Computed values

* TiTaSnSe6 [#156]: r2SCAN (remark: doubtful: it includes the strain energy of another functional's geometry) enthalpy of formation -0.8 eV per atom